First-principles data

| Compound | System | Theory | Remark | Result |
|---|---|---|---|---|
| hydroxylated alpha-Al₂O₃ (0001) carrying 15.3 × 10¹⁴ bridging OH/cm² | band of the antisymmetric deformation of CH3 bonded to O (6 modes per cell) at the reacting site after the step O-H* + Hf(OMe)4 → O-Hf(OMe)3* + MeOH, simulation cell of 1.4 nm² | r²SCAN+rVV10 | such values missed their lab check in r2SCAN+rVV10; the product may have lower forms | harmonic wavenumber (intensity-weighted mean) 1486 cm-1; harmonic wavenumber with D in place of H 1073 cm-1 |
| Cu substituted at the Ni position in non-crystalline Ni₅₀Zr₅₀ | avg. over sites | PBEsol on r²SCAN geometries | not checked against measurements; a learned potential made the glass; only 2 sites gave a value | substitution energy (against bulk Cu and bulk Ni) 0.70 eV |